First-principles data

formula; space group; case; method; remark; result
CoCr2Se4; #12; (001) plane strained biaxially by +1.5%; vdW-DF-C09; -; "electronic density of states near the Fermi level (within about 0.2 eV) 0.418 states/eV per atom; spin polarization ratio near the Fermi energy 62.69 %; max. atomic spin moment m_s 3.078 Bohr magnetons"
Ni3Se; #63; -; r²SCAN; doubtful: it relaxed to a cell whose proportions differ from the given one's by over 8%; electronic density of states near the Fermi level (within about 0.2 eV) 0.965 states/eV per atom